First-principles data

HgMgSe₂ in No. 26 ((001)-plane biaxial strain: +1.2%) was studied in PET-OMAD-S+D3(BJ) (machine-learned potential), where its lowest zone-center optical phonon frequency (negative if imaginary) equals 10.53 cm⁻¹.